DFT results

With rev-vdW-DF2, we obtain for the band of the skeletal bend at N bonded to two C and Hf (mixed with the skeletal bend at Hf bonded to three N and two O; the 2nd highest in wavenumber of 3 such; 2 modes per cell) at the reacting site after the step O-H* + Hf(NEt2)4 → O-Hf(NEt2)3* + HNEt2 on low-cristobalite SiO$_2$(101) (single-silanol coverage: 4.9 nm⁻²) (slab model with a cell area of 1.6 nm²) (remark: such values missed their lab check in r2SCAN+rVV10; the product may have lower forms; less sure, as it couples to atoms that were held) an intensity-weighted average harmonic wavenumber of 469 1/cm.